First-principles data

At the r²SCAN+rVV10 level, Ag3Br2Cl2 [P-1] shows an electrons per atom (filled shells, Ag 4d) of 9.8, a band centre from the Fermi level (filled shells, Ag 4d) of -2.85 eV, an electrons per atom (filled shells, Br 4p) of 5.4, a band centre from the Fermi level (filled shells, Br 4p) of -2.58 eV, an electrons per atom (filled shells, Cl 3p) of 5.5 and a band centre from the Fermi level (filled shells, Cl 3p) of -3.31 eV.
At the r2SCAN level, cadmium(II) phosphate [P2_1/c] shows an electrons per atom (filled shells, Cd 4d) of 9.9, a band centre from the valence band top (filled shells, Cd 4d) of -6.41 eV, an electrons per atom (filled shells, P 3p) of 1.0, a band centre from the valence band top (filled shells, P 3p) of -5.12 eV, an electrons per atom (filled shells, O 2p) of 5.1 and a band centre from the valence band top (filled shells, O 2p) of -3.00 eV.
According to r2SCAN, Ba8Rh3Au2 [C2/m] has an electrons per atom (filled shells, Ba 5p) of 6.0, a band centre from the Fermi level (filled shells, Ba 5p) of -13.84 eV, an electrons per atom (filled shells, Rh 4d) of 9.1, a band centre from the Fermi level (filled shells, Rh 4d) of -1.48 eV, an electrons per atom (filled shells, Au 5d) of 9.9 and a band centre from the Fermi level (filled shells, Au 5d) of -4.51 eV.
At the r2SCAN level, Bi2ZnPdO6 [R3] shows an electrons per atom (filled shells, Pd 4d) of 7.9, a band centre from the valence band top (filled shells, Pd 4d) of -3.93 eV, an electrons per atom (filled shells, O 2p) of 5.0 and a band centre from the valence band top (filled shells, O 2p) of -3.16 eV.
According to r2SCAN, Mn2VGa [Fm-3m] has an electrons per atom (filled shells, Mn 3d) of 5.7, a band centre from the Fermi level (filled shells, Mn 3d) of -2.77 eV, an electrons per atom (filled shells, V 3d) of 3.9, a band centre from the Fermi level (filled shells, V 3d) of -2.03 eV, an electrons per atom (filled shells, Ga 4s) of 1.3 and a band centre from the Fermi level (filled shells, Ga 4s) of -7.58 eV.
According to r2SCAN, LaYScZn [P4mm] has an electrons per atom (filled shells, La 5d) of 2.7, a band centre from the Fermi level (filled shells, La 5d) of -0.97 eV, an electrons per atom (filled shells, La 4f) of 0.1, a band centre from the Fermi level (filled shells, La 4f) of -0.55 eV, an electrons per atom (filled shells, Y 4d) of 2.2 and a band centre from the Fermi level (filled shells, Y 4d) of -1.27 eV.
At the r²SCAN+rVV10 level, Tl2PbCeS4 [P2/m] shows an electrons per atom (filled shells, Ce 5d) of 2.1, an electrons per atom (filled shells, Ce 4f) of 1.0, a band centre from the valence band top (filled shells, Ce 4f) of -1.46 eV, an electrons per atom (filled shells, S 3p) of 4.5 and a band centre from the valence band top (filled shells, S 3p) of -2.40 eV.
At the r2SCAN level, SrPt4Si4 [I4/m] shows an electrons per atom (filled shells, Pt 5d) of 9.0, a band centre from the Fermi level (filled shells, Pt 5d) of -4.79 eV, an electrons per atom (filled shells, Si 3p) of 2.9 and a band centre from the Fermi level (filled shells, Si 3p) of -5.08 eV.